r2SCAN gives a pair made of an interstitial hydrogen atom and an interstitial hydrogen atom in wurtzite GaN (P6₃mc) (charge 0, C3v symmetry, local vibrational mode: the highest of 3, mainly a stretch of H-H) a fraction of the mode's kinetic energy on the other of the two defect H atoms of 0.51, a mode kinetic energy fraction on one of the two defect H atoms of 0.49 and a vibration angle from the c-axis for the other defect H atom of 0 degrees. HISS gives near-interfacial V_O defect with one F atom added, a-Al₂O₃ on a-In₃GaZn₂O₈ (2.2 Å into the amorphous Al2O3 from interface 1) (remark: one site in one model; shallow levels aren't counted) a charge state stable throughout the band gap of amorphous In₃GaZn₂O₈ of 1 e. r2SCAN gives CSi (P6₃mc) (4H polytype, in shear on (11-20) along [0001], other stresses relaxed) an ε⊥ (normal to the slip plane) at shear strain γ = 1.4% of 0.0 %, an ε⊥ (normal to the slip plane) at shear strain γ = 3.5% of 0.0 %, an ε⊥ (normal to the slip plane) at shear strain γ = 7% of -0.2 %, an ε⊥ (normal to the slip plane) at shear strain γ = 10.5% of -0.3 %, an ε⊥ (normal to the slip plane) at shear strain γ = 14% of -0.6 % and an ε⊥ (normal to the slip plane) at shear strain γ = 17.5% of -0.9 %. r2SCAN+rVV10 predicts that a single Mo adatom on the Cu_0.75Pb_0.25 top layer of Cu(100) (remark: the adatom is metastable, as it's lower once it enters or rearranges the surface; functionals disagree on its spin; the added element's arrangement is assumed) has an energy change when the adatom swaps with a surface atom of -1.212 eV. r2SCAN+rVV10 predicts that the etch step (*O)2SiF2 + CF2(g) → (*O)SiF2-CF2-*O (CF2 inserting into the Si-O back bond) on OH-terminated α-quartz SiO₂(0001) (geminal silanols, 9.7 OH/nm²) (1.44 nm² cell) has a zero-point energy correction to the barrier relative to the adsorbed reactant of 0.03 eV, a zero-point energy correction to the TS energy with respect to the isolated reactants of 0.08 eV, a change in zero-point energy upon adsorption, before reaction of 0.05 eV and a ZPE correction to the reaction energy (separated reactants → product) of 0.11 eV. transition-state theory on rev-vdW-DF2//r2SCAN+rVV10 gives the reaction [C6H17N2Si]* + Hf(NEtMe)4 → NEtMe* + [C6H17N2Si]Hf(NEtMe)3* (Hf(NEtMe)4 = tetrakis(ethylmethylamido)hafnium) at a full inhibitor layer of bis(dimethylamino)dimethylsilane (bound by SiMe2(NMe2)2 → SiC6H17N2* + ½ H2; 1.9 per nm²) on clean (0001) surface of ruthenium (1.57 nm² cell, gas at 10 Pa) (remark: not checked against measurements; from a constrained structure, not a true saddle; with estimated vibrations) a lg(k/s⁻¹) for the reaction starting from the adsorbed state, 250 °C of -21.2. RPBE//rev-vdW-DF2 gives the reaction SiCl* + H* → HCl* + Si* on Co(0001) (remark: the path may rise further; only an estimate, as no saddle converged) a reaction barrier referenced to the separately adsorbed reactants of 2.73 eV. r2SCAN+rVV10//rev-vdW-DF2 gives scission of surface-bound CHC(C)O into surface-bound CCO and CH on Ir(211) (remark: not checked against measurements) a ΔE_rxn (species adsorbed separately) of -0.06 eV. r2SCAN+rVV10 predicts that a shorted capacitor of (0001)-oriented wurtzite-type AlN with (001)-oriented, SrO-terminated SrIrO₃ electrodes (8 cation planes thick, cubic perovskite SrIrO3 strained to fit the film, abrupt single-domain model, planes counted from the interface that the polarization points away from) (remark: not checked against measurements; an electrode reconstructed) has a PDOS of cation plane 7 at the Fermi level of 3.1e-05 per eV per cation and a PDOS of cation plane 8 at the Fermi level of 0.00023 per eV per cation. PBE0-D3(BJ)//ωB97X-D3(BJ) predicts that the gas-phase dissociative ionization e⁻ + AlF3(NHMe2) → AlF3 + HNMe2⁺ + 2 e⁻ (remark: not checked against measurements) has a thermochemical threshold at 0 K of 9.96 eV. RPBE-D3//r2SCAN+rVV10 predicts that NF₃ on an isolated monolayer of MoS₂ (coverage 0.72 per nm², intact) (remark: not checked against measurements) has an Ead (negative values indicate attraction to the surface) of -0.11 eV. DD-PBE0 on HSE06 geometries gives an interstitial hydrogen atom in β-N₄Si₃ (P6₃/m) (charge 0, spin 1/2, about C3h symmetry, nucleus: Si with 4 N at 1.73 to 1.74 Å, 3.06 Å from the atom with the most spin, mean of 6 alike) (remark: this charge is never the stable one; the isotropic part lacks core polarization) a ²⁹Si isotropic hyperfine coupling constant of -0.24 MHz and a b(²⁹Si) (A∥ = a + 2b) of -0.61 MHz. DD-RSH-CAM predicts that interstitial K in h-BN (P63/mmc) (remark: a lower state may be missing; this method missed its lab check on levels) has a 0–0 transition energy for hole capture starting from charge state 0 of 5.93 eV, an E_rel (h⁺ capture at q = 0) of 0.63 eV, a mean phonon energy Eph for capture of a hole by the 0 charge state of 93 meV, a classical NMP hole-capture barrier (initial charge state 0) of 11.05 eV, an Eem (radiative h⁺ capture, initial charge 0) of 5.29 eV and an emission linewidth at 300 K for hole capture by the 0 charge state of 0.59 eV. HSE06 on r2SCAN+rVV10 geometries predicts that monoclinic P21/c ZrO₂ doped with 6.25% Ge on the cation sites (clamped to the polar phase's (001) plane at +2% biaxial strain, in its own lowest orientation, one quasi-random Zr30Ge2O64 cell) (remark: not checked against measurements) has a HOMO offset relative to the polar Pca2_1 film, with levels aligned at the anions of 0.03 eV and a lowest unoccupied level relative to that of the polar Pca21 film, aligned at the anions of -0.25 eV. r2SCAN+rVV10 gives an interstitial ruthenium atom in As₂Se₃ (C2/m) a dNN(Ru–As) at q = +2 of 2.35 Å and a dNN(Ru–As) at q = 0 of 2.40 Å. optB88-vdW//rev-vdW-DF2 predicts that the dissociation of adsorbed CH₃N(CH₂)CH₂CH₂N(CH₃)CH₃ into adsorbed CH₃N(CH)CH₂CH₂N(CH₃)CH₃ and H on the Al/Co-terminated CoAl(110) surface (remark: the same calculation in rev-vdW-DF2 missed its lab check) has a barrier height from the adsorbed reactant to the transition state of 0.28 eV. CCSD(T)//ωB97X-D3(BJ) gives the dissociative ionization channel e⁻ + CF₃COOH → CF₃CO₂⁺ + H + 2e⁻ (gas phase, cation as an ion–neutral complex) (parent molecule: trifluoroacetic acid) a thermochemical threshold at 0 K of 12.35 eV. CCSD(T)//ωB97X-D3(BJ) gives the gas-phase ion-pair formation e⁻ + Ga(NMe2)2 → Ga(NMe2)⁺ + NMe2⁻ + e⁻ (remark: not checked against measurements) a thermochemical threshold at 0 K of 8.11 eV. r2SCAN-D4/SMD//B3LYP-D4 gives the aqueous Si(OH)₂F-H + HF₂⁻ reaction (Si-H bond broken) (3 further explicit waters, etchant at 1 mol/L, associative path) (remark: this method missed its lab check) an effective activation Gibbs energy at 25 °C (maximum rise above the lowest preceding minimum, reactants included) of 35.0 kJ/mol and a lg(k/s⁻¹) per bond from Eyring theory at 25 °C and c(etchant) = 1 mol/L of 6.7. r2SCAN+rVV10 gives a free-standing (001) film of 6 cation layers cut from monoclinic (P21/c) Hf0.5Zr0.5O2 (Hf and Zr in alternate planes, with 3 H2O taken up on each face per 27 Å² cell) (remark: not checked against measurements) a total energy referenced to the bulk monoclinic (P21/c) crystal and isolated H₂O molecules at T = 0 K of -141.4 meV per cation and an E(parent bulk) − E(monoclinic P21/c bulk) of 0.4 meV per cation. HSE06 on r2SCAN geometries gives an O atom (bonded to 3 Ga; 2.89 Å from the defect) at an O vacancy holding two H (charge +2; as one H on metal and a hydroxyl; the missing O was bonded to 3 Ga; nearest metals Ga at 1.8 Å, Ga at 1.9 Å, Ga at 2.2 Å, Ga at 2.8 Å and Ga at 2.9 Å) in Ga₂O₃ (amorphous) (remark: such values missed their lab check; a learned potential made the glass) a ¹⁷O quadrupole coupling C_Q (eQV_zz/h) of 5.55 MHz. HSE06 on r2SCAN+rVV10 geometries gives a free-standing (100) film of 7 cation layers cut from polar orthorhombic (Pca21) HfO2 (polar axis c, bare) (remark: not checked against measurements) a surface energy (mean of both faces) of 1.53 J/m^2, an excess energy over the monoclinic bulk crystal (space group P21/c) of 416.6 meV per cation, an E(parent bulk) − E(monoclinic P21/c bulk) of 72.4 meV per cation and an absolute vacuum-level difference between the two surfaces of 0.01 eV. harmonic transition-state theory on rev-vdW-DF2 gives the dissociation of adsorbed AlH₃ into adsorbed AlH₂ and H on Ni(111) (remark: this method missed its lab check on barriers; a reactant or product has no intact minimum; further bonds break past the saddle) a decadic logarithm of the forward rate coefficient in s⁻¹ at 200 °C of 13.0, a decadic logarithm of the forward rate coefficient in s⁻¹ at 300 °C of 13.1, a decadic logarithm of the forward rate coefficient in s⁻¹ at 400 °C of 13.1 and a log10 of the reactive sticking coefficient at 300 °C of 0.0. HSE06 on r2SCAN geometries gives an O atom (bonded to 1 Ga and 2 Zn; to 1 In, 1 Ga and 2 Zn without the defect; 3.84 Å from the defect) at interstitial H (charge -1; as a hydroxyl; nearest metals Ga at 2.3 Å, Ga at 2.5 Å, In at 2.7 Å, In at 2.9 Å and Ga at 2.9 Å) in a-InGaZnO₄ cooled at a rate of 3 × 10¹² K/s (remark: such values missed their lab check; a learned potential made the glass; it may ionize in a larger cell; metals trap two of the electrons, and in HSE06 such forms are almost never as stable as charge +1; includes a lasting rearrangement of the glass) a ¹⁷O quadrupole coupling C_Q (eQV_zz/h) of 5.53 MHz.